Formula & Case & Theory & Remark & Result \\
\hline
near-interface oxygen vacancy in a-HfO$_2$/a-InGaZn$_4$O$_7$ & 6.7 Å into the amorphous InGaZn4O7 from interface 1, at a site bonded to 2 Ga + 1 Zn & TASK & one site in one model; a metastable level in HSE06; the glass itself may hold the carrier; the same calculation in HSE06 missed its lab check & +1/0 CTL referenced to the VBM of amorphous InGaZn$_4$O$_7$ 0.77 eV \\
Si substituting for Zn, with H added, near the a-Al$_2$O$_3$/a-InGaZn$_4$O$_7$ interface & 2.6 Å into the amorphous InGaZn4O7 from interface 1 & HISS & one site in one model; a metastable level in HSE06; the glass itself may hold the carrier; includes a wider rearrangement of the stack; the same calculation in HSE06 missed its lab check & +3/+2 CTL referenced to the VBM of amorphous InGaZn$_4$O$_7$ 3.22 eV \\